DFT results

| formula | symmetry | theory | elastic constant (C11) [GPa] | elastic constant (C12) [GPa] | elastic constant (C13) [GPa] | elastic constant (C33) [GPa] | elastic constant (C44) [GPa] | elastic constant (C14) [GPa] |
|---|---|---|---|---|---|---|---|---|
| YIn3Se4 | No. 166 | r²SCAN+rVV10 | 77.1 | 29.0 | 31.7 | 66.9 | 23.6 | -8.1 |